DFT results

Experimentally, InP (F-43m) has a hole mass of 0.64 m_e (density-of-states). According to PW91, zinc blende InP has a directionally averaged hole effective mass (harmonic mean) of 0.122 m_e.
According to vdW-DF-cx, fluorite-type SrF$_{2}$ (+1.5% biaxial strain in the (110) plane) (remark: doubtful) has a directionally averaged hole effective mass (harmonic mean) of 2.117 m_e.
According to PBE, α-Li$_{2}$O (+1% biaxial strain in the (001) plane) has a directionally averaged hole effective mass (harmonic mean) of 1.317 m_e, a strain energy E$_{s}$ of 1.079 meV atom⁻¹ and an avg. in-plane stress (+ = tension) of 2.001 GPa.
At the PBEsol level, tetragonal Cd1 S1 Se2 Zn2 in I$\bar{4}$m2, tetragonal (on the lattice of MgZn2SSe2) shows a directionally averaged hole effective mass (harmonic mean) of 0.238 m_e.
As measured, CdSe (P63mc) has a hole mass of 0.6 m_e. At the LDA level, cadmoselite (CdSe) shows a directionally averaged hole effective mass (harmonic mean) of 0.141 m_e.
According to LDA, MgZnO2 in R-3m has a directionally averaged hole effective mass (harmonic mean) of 1.056 m_e.
At the r²SCAN level, beta-cristobalite SiO$_{2}$ in I$\bar{4}$2d, tetragonal (+2% uniaxial strain along [001], other dimensions held) shows a directionally averaged hole effective mass (harmonic mean) of 2.952 m_e.
At the SCAN level, cubic K2 Te1 in Fm$\bar{3}$m, cubic (+1% uniaxial strain along [001]) (remark: doubtful) shows a directionally averaged hole effective mass (harmonic mean) of 6.974 m_e.